Computed values

wurtzite AlN (space group P6₃mc, no. 186), v_{Al}–Hf_{Al}, charge -1, spin 1/2, about C1 symmetry, nucleus: Al with 4 N at 1.87 to 1.89 Å, 1.89 Å from the atom with the most spin by r2SCAN on HSE06 geometries (remark: the sign means little, as η is near 1) => quadrupole coupling constant CQ(²⁷Al) -4.14 MHz
alpha-Al2O3 (space group R-3c), Mg on Al's site next to Y on Al's site, charge +1, spin 1, about C1 symmetry, nucleus: Al with 6 O at 1.83 to 2.01 Å, 1.88 Å from the atom with the most spin by r2SCAN on HSE06 geometries => quadrupole coupling constant CQ(²⁷Al) -2.54 MHz, spin-up minus spin-down electron count in the atom's Voronoi cell -0.008 electrons